clean TiN(100), Si atom (in C4H12NSi; bonded to N and 2 C, and to Ti of the surface) of the adsorbed product of the step SiMe2(NMe2)2 → SiMe2(NMe2)* + NMe2*, at a coverage of 0.86/nm² / r2SCAN+rVV10 (remark: the product may have lower forms) / bond length Si-N 1.89 Å / shortest bond length Si-C 1.90 Å / longest bond length Si-C 1.91 Å / bond length Si-Ti (to the surface) 2.61 Å / height above the adsorbate-free surface's top heavy atom 2.4 Å
β-Si3N4 (P63/m), Si on N's site next to a vacancy of N, charge +1, C1 symmetry / PBEsol at r2SCAN's lattice / bond length Si-N (at the defect) 1.946 Å